First-principles data

With vdW-DF3-opt2, we obtain for the (100) surface of Hg3Zn2Te5 (C2) (15.0 Å film) a VBM depth below vacuum of 5.39 eV.
Calculations on the Sn(Sb) defect (site 4 of 6) in a sheet of Sb2SSeTe (sublattice concentration 1/18) with PET-OMAD-S (machine-learned potential) yield a substitutional energy of -0.24 eV.